When C–O bond cleavage in chemisorbed CO, leaving C and O adatoms on Pt(111) is calculated with r2SCAN+rVV10//rev-vdW-DF2 (remark: the same calculation in rev-vdW-DF2 missed its lab check), the E_TS − E_IS, with the adsorbed reactant as initial state is 3.54 eV and the E_a,app (from the gas-phase reactant) is 1.39 eV. When the SiHCl* → SiH* + Cl* step on the Si-terminated RhSi(011) slab (MnP prototype, axes b < a < c) is calculated with rev-vdW-DF2 (remark: this method missed its lab check), the E_TS − E_IS, with the adsorbed reactant as initial state is 0.31 eV. We ran r2SCAN+rVV10//rev-vdW-DF2 on Al(N(CH3)2)(Me-amd)* → Al(N(CH3)2)* + Me-amd* on the Al/Ni-terminated NiAl(110) surface (Me-amd: N,N'-dimethylacetamidinate) (remark: the same calculation in rev-vdW-DF2 missed its lab check; the saddle has no imaginary mode on a rigid slab; DFT didn't follow the whole path) and found that its E_TS − E_IS, with the adsorbed reactant as initial state is 0.99 eV. We ran r2SCAN+rVV10//rev-vdW-DF2 on the dissociation of adsorbed CH3NH into adsorbed CH2NH and H on Ni/Si-terminated NiSi(010) (b < a < c setting) (remark: the same calculation in rev-vdW-DF2 missed its lab check; the barrier may be too low, as DFT didn't follow the whole path) and found that its E_TS − E_IS, with the adsorbed reactant as initial state is 0.74 eV. When the reaction Ir(cyclo[C(CHCH3)CHCHCHCH])* → Ir* + cyclo[C(CHCH3)CHCHCHCH]* on Ir(111) precovered with 5.8 O per nm² (1.03 nm² cell) is calculated with r2SCAN+rVV10//rev-vdW-DF2 (remark: the same calculation in rev-vdW-DF2 missed its lab check on clean surfaces' barriers; the path may rise further; only an estimate, as no saddle converged), the E_TS − E_IS, with the adsorbed reactant as initial state is 1.50 eV and the transition-state energy relative to the separately adsorbed products is 1.82 eV. When the reaction SiH2Br2* → SiHBr2* + H* on Si/Ti-terminated C54-TiSi2(131) (axes a < b < c) is calculated with r2SCAN+rVV10//rev-vdW-DF2 (remark: the same calculation in rev-vdW-DF2 missed its lab check; an adsorbate has partly split; the barrier may be too low, as DFT didn't follow the whole path; it probably has a faster way to split), the E_TS − E_IS, with the adsorbed reactant as initial state is 0.39 eV. When the decomposition of adsorbed SiBr2I2 to adsorbed SiBrI2 and adsorbed Br on silicon-terminated TiSi(210) (indexed with b < c < a) is calculated with optB88-vdW//rev-vdW-DF2 (remark: the same calculation in rev-vdW-DF2 missed its lab check; an adsorbate has partly split; an earlier saddle may be higher; it probably has a faster way to split; the saddle is mainly another motion than the bond's breaking), the E_TS − E_IS, with the adsorbed reactant as initial state is 0.09 eV. When the elementary step BHN(C(CH3)(NCH3))(CH3)* → BH* + Me-amd* on the (10-15) surface of ruthenium (Me-amd: N,N'-dimethylacetamidinate) is calculated with rev-vdW-DF2 (remark: this method missed its lab check; a bond is so stretched that an adsorbate may be little more than its pieces; the barrier may be far too high, as the path may not begin at the reactant's lowest pose), the E_TS − E_IS, with the adsorbed reactant as initial state is 0.63 eV. When the reaction cyclo[C(CH3)(SiH)CHCHCHCH]* → (MeCp)* + SiH* on Sc/Si-terminated ScSi(010) (axes c < a < b) is calculated with rev-vdW-DF2 (remark: this method missed its lab check; the program warned about an electronic state), the E_TS − E_IS, with the adsorbed reactant as initial state is 0.24 eV. We ran RPBE//rev-vdW-DF2 on the dissociation of adsorbed Mo(NH2)(CO)2 into adsorbed Mo(NH)(CO)2 and H on Mo/N-terminated β-Mo2N(001) (remark: the surface itself rearranges) and found that its E_TS − E_IS, with the adsorbed reactant as initial state is 2.38 eV. We ran RPBE//rev-vdW-DF2 on the reaction CH2CHCH* → CHCHCH* + H* on Al/Rh-terminated RhAl(110) and found that its E_TS − E_IS, with the adsorbed reactant as initial state is 0.65 eV. We ran optB88-vdW//rev-vdW-DF2 on H atom transfer from adsorbed CHNH2 to the Si-terminated (112) surface of tetragonal MoSi2, leaving CHNH* (remark: the same calculation in rev-vdW-DF2 missed its lab check; the surface itself rearranges) and found that its E_TS − E_IS, with the adsorbed reactant as initial state is 1.00 eV. We ran r2SCAN+rVV10//rev-vdW-DF2 on RuH2(PF3)2_ads → RuH(PF3)2_ads + H_ads on aluminum-terminated RuAl(100) (remark: the same calculation in rev-vdW-DF2 missed its lab check) and found that its E_TS − E_IS, with the adsorbed reactant as initial state is 1.38 eV. When the reaction CHCHC(O)CHCHC* → CCHCHC(O)CHC* + H* on Mo(110) is calculated with optB88-vdW//rev-vdW-DF2 (remark: the same calculation in rev-vdW-DF2 missed its lab check), the E_TS − E_IS, with the adsorbed reactant as initial state is 0.77 eV. When the reaction AlH2(EtCp)* → AlH2* + (EtCp)* on Al/Ir-terminated IrAl(110) is calculated with rev-vdW-DF2 (remark: this method missed its lab check; a bond is so stretched that an adsorbate may be little more than its pieces; a pose with a barely broken bond is lower; the path may rise further; only an estimate, as no saddle converged), the E_TS − E_IS, with the adsorbed reactant as initial state is 0.03 eV. We ran rev-vdW-DF2 on the reaction AlH2(CH3CH(CH3)O)* → AlH2* + CH3CH(CH3)O* on Al-terminated γ-TiAl(110) (remark: this method missed its lab check) and found that its E_TS − E_IS, with the adsorbed reactant as initial state is 0.52 eV and its E_a,app (from the gas-phase reactant) is -1.85 eV.